Calculated properties

When Cu6Si in P4/mmm is calculated with DFT (PBEsol), the density is 7.870 g/cm³, the mean distance to the nearest neighbour is 2.389 Å, the lattice constant a is 3.972 Å, the lattice constant c is 5.475 Å and the mean distance from the Cu site to its first shell of neighbours is 2.522 Å.